Calculated properties

compound & case & functional & remark & isotropic ¹¹⁵In hyperfine coupling [MHz] & principal ¹¹⁵In hyperfine value (smallest in size) [MHz] & principal ¹¹⁵In hyperfine value (middle in size) [MHz] & principal ¹¹⁵In hyperfine value (largest in size) [MHz] \\
\hline
a-InGaZnO$_4$ model prepared by cooling at 3 K/ps & In atom (neighbours O at 2.05, 2.15, 2.21, 2.23 and 2.56 Å; nearest metal Zn at 3.14 Å; 1.99 Å from the defect) with the most spin in its sphere at an O vacancy (charge +1; the missing O was bonded to 2 In and 1 Zn; nearest metals Zn at 1.9 Å, In at 2.0 Å, In at 2.0 Å, Ga at 3.3 Å and Zn at 3.6 Å) & HSE06 on r2SCAN geometries & not checked against measurements; a learned potential made the glass; this method's Ga and In couplings were 30 to 70% too small in two measured radicals; the isotropic part lacks core polarization; this form is never the stable one in HSE06 & 1550 & 1505 & 1509 & 1635 \\